{"compound": "Σ5 (210) symmetric tilt grain boundary about the [001] axis in L12 Al3Sc, with Ti substituting for Al", "system": "boundary loaded with 2.68 solute atoms per nm²", "method": "r²SCAN", "remark": "the functionals differ on the solute's moment", "m_Ti, magnetic moment of the Ti solute [μB]": 0.77}